Computed values

r2SCAN + Boltzmann transport with a constant mean free path run on Ca4Pd4Si3 (space group C2/c), r2SCAN structure, axes b < c < a (remark: this method missed its lab check; the bands' parts of the mean Hall coefficient nearly cancel, so unequal scattering could change even its sign) finished: ordinary ⟨R_H⟩ (295 K, B → 0, orientation average) = 2.70 ×10⁻¹⁰ m³/C